amorphous InGaZnO4 of low density (4.75 g/cm³), Ga atom (with a share of the trapped electrons; neighbours O at 1.80 and 1.93 Å; nearest metal In at 2.66 Å; 1.65 Å from the defect) at an O vacancy holding one H (charge -1; as H on metal; the missing O was bonded to 1 In and 2 Ga; nearest metals Ga at 1.6 Å, Ga at 1.8 Å, In at 2.3 Å, Zn at 3.2 Å and Zn at 3.2 Å)
functional: HSE06 on r2SCAN geometries
remark: such values missed their lab check; a learned potential made the glass; metals trap two of the electrons, and in HSE06 such forms are almost never as stable as charge +1
⁷¹Ga quadrupole coupling constant (C_Q): 53.2 MHz
quadrupolar asymmetry parameter ηQ: 0.71